Calculated properties

With HSE06 on r2SCAN geometries, we obtain for c-Si (Fd-3m) containing 1.5×10²¹ Ti atoms per cm³ on lattice sites (3.12 at.%) (periodic dopants in the neutral charge state, lattice vectors of the r2SCAN-relaxed undoped host, spin-orbit effects omitted) (remark: not checked against measurements) a dopant scattering potential for electrons (rms matrix element times cell volume, between states 1.15 Å⁻¹ apart and 0.13 eV from the band edge) of 72 eV Å³.
With LAK on r2SCAN geometries, we obtain for Sn-substituted α-Ga2O3 (R-3c) ([Sn] = 2.6×10²¹ cm⁻³, 6.25% of Ga sites) (periodic dopants in the neutral charge state, lattice vectors of the r2SCAN-relaxed undoped host, spin-orbit effects omitted) (remark: not checked against measurements) a dopant scattering potential for electrons (rms matrix element times cell volume, between states 0.86 Å⁻¹ apart and 1.91 eV from the band edge) of 85 eV Å³.